DFT results

Compound	Symmetry	Functional	Result
Ca7Mg	I4/mmm	r2SCAN	elastic tensor component C11 23.9 GPa; elastic tensor component C12 16.5 GPa; elastic tensor component C13 16.6 GPa; elastic tensor component C33 24.1 GPa; elastic tensor component C44 18.5 GPa; elastic tensor component C66 18.2 GPa
Mn2Co2IrPtGa2	P-4m2	r2SCAN	elastic tensor component C11 324 GPa; elastic tensor component C12 77.9 GPa; elastic tensor component C13 162 GPa; elastic tensor component C33 241 GPa; elastic tensor component C44 122 GPa; elastic tensor component C66 36.2 GPa
MgP8N14	Cmcm	r2SCAN	elastic tensor component C44 64.2 GPa; elastic tensor component C55 65.0 GPa; elastic tensor component C66 112 GPa
Ca2LaCu4Si4	Immm	r2SCAN	elastic tensor component C11 179 GPa; elastic tensor component C12 41.0 GPa; elastic tensor component C13 65.2 GPa; elastic tensor component C22 139 GPa; elastic tensor component C23 58.2 GPa; elastic tensor component C33 151 GPa
Fe12O13	P1	r2SCAN+U	elastic tensor component C45 0.3 GPa; elastic tensor component C46 -1.4 GPa; elastic tensor component C56 4.0 GPa
Y2CoIrZn	Imm2	r2SCAN	elastic tensor component C11 153 GPa; elastic tensor component C12 78.7 GPa; elastic tensor component C13 87.2 GPa; elastic tensor component C22 164 GPa; elastic tensor component C23 57.1 GPa; elastic tensor component C33 161 GPa
Sr2InS4	P-1	r2SCAN+rVV10	elastic tensor component C45 0.8 GPa; elastic tensor component C46 0.1 GPa; elastic tensor component C56 -1.4 GPa
Sr2Ir(OH)8	P2_1/c	r2SCAN	elastic tensor component C46 0.5 GPa
Sr2Si5N8	Pmn2_1	r2SCAN	elastic tensor component C11 364 GPa; elastic tensor component C12 71.4 GPa; elastic tensor component C13 77.7 GPa; elastic tensor component C22 280 GPa; elastic tensor component C23 129 GPa; elastic tensor component C33 323 GPa
NbWIrPt	Pmmm	r2SCAN	elastic tensor component C44 199 GPa; elastic tensor component C55 197 GPa; elastic tensor component C66 254 GPa
YP3O9	Cc	r2SCAN	elastic tensor component C11 100 GPa; elastic tensor component C12 20.1 GPa; elastic tensor component C13 13.3 GPa; elastic tensor component C22 66.9 GPa; elastic tensor component C23 23.9 GPa; elastic tensor component C33 52.0 GPa
Ca3AgIn3Sn2	P-62m	r2SCAN	elastic tensor component C11 86.4 GPa; elastic tensor component C12 35.2 GPa; elastic tensor component C13 26.4 GPa; elastic tensor component C33 93.4 GPa; elastic tensor component C44 35.3 GPa
MnAl2	C2/c	r2SCAN	elastic tensor component C46 -12.2 GPa
ZnCoCr4O8	F-43m	r2SCAN+U	elastic tensor component C11 276 GPa; elastic tensor component C12 160 GPa; elastic tensor component C44 93.8 GPa
RhGe2	C2/m	r2SCAN	elastic tensor component C11 282 GPa; elastic tensor component C12 110 GPa; elastic tensor component C13 79.7 GPa; elastic tensor component C22 170 GPa; elastic tensor component C23 106 GPa; elastic tensor component C33 230 GPa
ZrCu4In	F-43m	r2SCAN	elastic tensor component C11 168 GPa; elastic tensor component C12 126 GPa; elastic tensor component C44 70.1 GPa
NiPdCu4	P4/mmm	r2SCAN	elastic tensor component C11 195 GPa; elastic tensor component C12 161 GPa; elastic tensor component C13 175 GPa; elastic tensor component C33 180 GPa; elastic tensor component C44 117 GPa; elastic tensor component C66 112 GPa
La3YGe2C	Immm	r2SCAN	elastic tensor component C44 32.7 GPa; elastic tensor component C55 25.6 GPa; elastic tensor component C66 41.9 GPa
Nb2O2(SO4)3	Pna21	r2SCAN	elastic tensor component C44 14.4 GPa; elastic tensor component C55 20.1 GPa; elastic tensor component C66 37.0 GPa
SrCrF5	P2_12_12_1	r2SCAN+U	elastic tensor component C44 18.4 GPa; elastic tensor component C55 36.8 GPa; elastic tensor component C66 26.4 GPa
GaCrV2O6	R3	r2SCAN+U	elastic tensor component C15 -19.5 GPa
FeWCl5	C2/c	r2SCAN+U+rVV10	elastic tensor component C11 57.0 GPa; elastic tensor component C12 13.9 GPa; elastic tensor component C13 9.3 GPa; elastic tensor component C22 48.5 GPa; elastic tensor component C23 9.1 GPa; elastic tensor component C33 27.5 GPa
La2RhPd	Amm2	r2SCAN	elastic tensor component C11 93.2 GPa; elastic tensor component C12 70.3 GPa; elastic tensor component C13 76.2 GPa; elastic tensor component C22 103 GPa; elastic tensor component C23 53.0 GPa; elastic tensor component C33 93.4 GPa
Ca2PdAs2	C2/m	r2SCAN	elastic tensor component C11 111 GPa; elastic tensor component C12 38.9 GPa; elastic tensor component C13 43.7 GPa; elastic tensor component C22 132 GPa; elastic tensor component C23 40.0 GPa; elastic tensor component C33 98.8 GPa